Calculated properties

Within HSE06 hybrid DFT, disodium diselenide (Cmce, no. 64) is found to have a calculated smallest direct gap of 2.039 eV.